According to MACE-MPA-0 (machine-learned potential), Ga2Pd2ScTa (Pmc21, no. 26) has an energy of formation of -0.59 eV/atom.